[r2SCAN+rVV10] β-Si3N4(0001) with 6.0 × 10¹⁴ Cl/cm² and 6.0 × 10¹⁴ NH/cm², etch step (*N)2SiCl2 + HF(g) → (*N)SiCl2F + *NH (HF breaking the Si-N back bond; once the site has reacted with 1 HCl; the site also has a dative bond to *NH2), 1.50 nm² cell (remark: includes the relief of any strain from the step before; other bonds change too; charges from the smooth valence density): total Bader charge of the atoms that came from the gas (with the products adsorbed) = -0.38 e